DFT results

Ca2Au3Al4Sn (#115)
functional: r2SCAN
calcium electric field gradient (Vzz): 1.65 ×10²¹ V/m²
(Vxx − Vyy)/Vzz at the Ca site: 0.27
magnitude of CQ(Ca): 1.62 MHz
highest nuclear quadrupole resonance frequency of calcium: 0.346 MHz
tin electric field gradient (Vzz): -16.2 ×10²¹ V/m²
(Vxx − Vyy)/Vzz at the Sn site: 0.00